| crystal | symmetry | functional | result |
|---|---|---|---|
| V3TiB4 | Pmm2 | r²SCAN | nearest-neighbour B–B distance 1.78 Å; dNN(V–B) 2.24 Å; dNN(Ti–B) 2.28 Å |
| Y4Mg3Cu2 | C2/m | r²SCAN | bandwidth of hyperbolic dispersion 0.00 eV; mean imaginary dielectric constant ε₂ due to interband transitions at wavelengths of 800 to 2500 nm 39 |